According to PET-OMAD-S (machine-learned potential), GeP₄S₇ [#164] (remark: doubtful: it includes the strain energy of another functional's geometry) has a formation enthalpy of -0.1 eV per atom.

According to rSCAN, SnPtNi₆ [#123] (remark: doubtful: it includes the strain energy of another functional's geometry) has a formation enthalpy of -0.1 eV per atom.

At the r2SCAN level, Sc₂TaCo₂ [#65] shows a formation enthalpy of -0.1 eV per atom.

According to r²SCAN+D3(BJ)-ATM, C₁₀H₁₀I₄N₂Zn [#14] has a formation enthalpy of -0.2 eV per atom.

At the r2SCAN level, Ag₃InGa₂Se₆ [#12] shows a formation enthalpy of -0.4 eV per atom.

At the rev-vdW-DF2 level, TaNb2Si3Ge3 [C2] (remark: doubtful: it includes the strain energy of another functional's geometry) shows a formation enthalpy of -0.4 eV per atom.

At the r²SCAN+rVV10 level, La₃Cu₂Sn₄ [#12] shows a formation enthalpy of -0.7 eV per atom.

According to PBEsol, Ba₂AuSe₂Br [#166] has a formation enthalpy of -1.5 eV per atom.

According to r2SCAN, Sc₅HfMn₄ [#123] has a formation enthalpy of 0.0 eV per atom.

According to HSE06, Ag3PSe4 [P-43m] has a formation enthalpy of -0.2 eV per atom.

At the PBEsol level, K2Au2HfTe4 [C222] shows a formation enthalpy of -0.6 eV per atom.

At the BEEF-vdW level, LiScZrCoCu₂Al₃ [#6] shows a formation enthalpy of -0.3 eV per atom.

At the PET-OMat-S (machine-learned potential) level, Au2InGaTe4 [I-42m] shows a formation enthalpy of -0.2 eV per atom.

According to WC, Ni₂AgCu₂In [#156] (remark: doubtful: it includes the strain energy of another functional's geometry) has a formation enthalpy of 0.1 eV per atom.

According to RPA@r²SCAN, Sc₂AuGa₃ [#156] (remark: doubtful: it includes the strain energy of another functional's geometry) has a formation enthalpy of -0.7 eV per atom.

At the PBEsol level, Ag₂ZnGeS₂Se₂ [#42] shows a formation enthalpy of -0.3 eV per atom.

According to PET-OMat-S (machine-learned potential), Y2PdMn3Ga4 [P-4m2] has a formation enthalpy of -0.3 eV per atom.

At the RPA@PBEsol level, TiIr₂Al [#225] (remark: doubtful: it includes the strain energy of another functional's geometry) shows a formation enthalpy of -0.9 eV per atom.

According to AM05, MgMnBr₆ [#149] has a formation enthalpy of -1.0 eV per atom.

According to PBEsol, gallium vanadate [#30] has a formation enthalpy of -2.2 eV per atom.

According to RPA@r²SCAN, KSnH [#11] (remark: doubtful: it includes the strain energy of another functional's geometry) has a formation enthalpy of -0.2 eV per atom.

According to PBEsol, In4GaAs3Bi2 [Imm2] has a formation enthalpy of 0.0 eV per atom.

At the PBEsol level, NbIr2Al [Fm-3m] shows a formation enthalpy of -0.5 eV per atom.

According to SevenNet-l3i5 (machine-learned potential), Hf₄Ni₄BiSb₃ [#11] (remark: doubtful: it includes the strain energy of another functional's geometry) has a formation enthalpy of -0.4 eV per atom.

At the PET-MAD-S 1.6 (machine-learned potential) level, Hf3PtTe8 [P-3m1] (remark: doubtful: it includes the strain energy of another functional's geometry) shows a formation enthalpy of -0.9 eV per atom.

According to HSE06, Au₂PbSb [#123] has a formation enthalpy of 0.0 eV per atom.

At the HSE06 level, ordered Cs₀.₅K₁.₅S [#72] shows a formation enthalpy of -1.1 eV per atom.

According to r²SCAN-L, PbMg4S3Se2 [I4mm] (remark: doubtful: it includes the strain energy of another functional's geometry) has a formation enthalpy of -1.3 eV per atom.

According to PET-OMat-S (machine-learned potential), Mn₂Zn₅Ga [#55] has a formation enthalpy of -0.1 eV per atom.

According to vdW-DF3-opt2, Pb₄Sn₃S₇ [#44] (remark: doubtful: it includes the strain energy of another functional's geometry) has a formation enthalpy of -0.6 eV per atom.

At the PET-MAD-S 1.6 (machine-learned potential) level, TiMoRu₂ [#123] shows a formation enthalpy of -0.3 eV per atom.

At the PBEsol level, Zn₂GaSn [#51] shows a formation enthalpy of 0.1 eV per atom.